First-principles data

According to LDA, La2CuSbS5 (#46) (remark: doubtful: it includes the strain energy of another functional's geometry) has a ΔHf of -1.47 eV atom⁻¹.
At the PBEsol level, CdZnSe2 (#160) (biaxial ε∥ = -2%, (0001) plane) shows a mean atomic volume of 24.5 A^3/atom.
At the PBEsol level, Ca2La2Rh (P4/mmm) shows a near-Fermi-level density of states (DOS, window half-width ≈ 0.2 eV) of 0.989 states/eV per atom, a Hill shear modulus of 17.71 GPa, a VRH-averaged elastic modulus E of 45.84 GPa, an elastic tensor component C11 of 77.11 GPa, an elastic tensor component C12 of 24.41 GPa and an elastic tensor component C13 of 19.52 GPa.
According to r²SCAN+rVV10, CsLiGeF6 (#149) (biaxial ε∥ = -1.5%, (0001) plane) has a mean atomic volume of 15.9 A^3/atom.
According to PET-OMat-S (machine-learned potential), Zr2Co2Ag (#71) (biaxial ε∥ = -1.5%, (001) plane) has a lowest zone-center optical phonon frequency (negative if imaginary) of 104.6 cm^-1.
At the r²SCAN level, Y2PtAu (#123) shows a ρ(300 K) of 22.4 uOhm cm.
At the PET-OMat-S (machine-learned potential) level, Ta2Fe3Ni (#166) shows an incompressibility of 181 GPa.
At the PET-OMat-S (machine-learned potential) level, Cs2RhClBr5 (#107) shows an elastic tensor component C44 of 5.87 GPa, an isotropic Poisson ratio (VRH) of 0.278, a speed of sound (longitudinal, polycrystalline) of 1.922 km/s, an isotropic aggregate VS of 1.065 km/s and an elastic Debye temperature θD of 107.1 K.